Calculated properties

| Compound | Symmetry | Case | Method | Result |
|---|---|---|---|---|
| GaBiO₄ | I4₁md, No. 109 | - | DFT-r2SCAN | shear modulus G 75.7 GPa; elastic modulus 198 GPa |
| Zn3GaN3 | R3m | (0001) surface | DFT-r2SCAN | surface formation energy 1.1 J/m2 |
| Zn4Te3Se | P-43m | - | DFT-r2SCAN | magnetic moment 0.0 Bohr magnetons per atom |
| Ni₂CuO₄ | C2/c, No. 15 | - | r2SCAN+U | max. atomic moment 1.66 μ_B; FM stabilisation energy against the most favourable competing order -65 meV per magnetic atom |
| Sr₂Ge₂Si | P4₁2₁2, No. 92 | - | DFT-r2SCAN | magnetic moment 0.0 Bohr magnetons per atom |
| YMnO₅B | Pmmn, No. 59 | - | r2SCAN+U | volume 13 Å³ per atom |
| HfMo2O5 | C2/m | - | DFT-r2SCAN | formation energy -2.4 eV per atom |
| vanadium pentoxide | P4/nmm, No. 129 | - | r2SCAN+U+rVV10 | magnetic moment 0.0 Bohr magnetons per atom |
| Ni₄CoLa | Cmmm, No. 65 | - | DFT-r2SCAN | magnetic moment 0.5 Bohr magnetons per atom |
| dinickel boride(111) surface | I4/mcm, No. 140 | spin-unpolarized | DFT-r2SCAN | surface formation energy 2.6 J/m2 |
| Mg₄BAsSe₄ | Cmc2₁, No. 36 | spin-unpolarized | r2SCAN+rVV10 | formation energy -1.1 eV per atom |
| Cu₈YSr₃O₁₆(101) surface | P4̄, No. 81 | - | DFT-r2SCAN | surface formation energy 1.3 J/m2 |
| Cs4Cu3AuTe14Se2 | P1 | - | DFT-r2SCAN | ion-clamped dielectric constant (r²SCAN) 13.77 |
| Os₂SrO₆ | Pmma, No. 51 | - | DFT-r2SCAN | mass density 8.16 g/cc; cohesive energy per atom 5.51 eV per atom |
| In₂Sr | P6₃/mmc, No. 194 | - | DFT-r2SCAN | formation energy -0.6 eV per atom |
| NiCo₃ | I4/mmm, No. 139 | double counting: fixed, bands: r2scan, kelvin: 600 | r2SCAN+DMFT at 600 K with a fixed double counting | share of the density of states projected onto magnetic ions at the poorer gap edge in dynamical mean-field theory (0 if there is no gap or a wide band sets it) 0.00 % |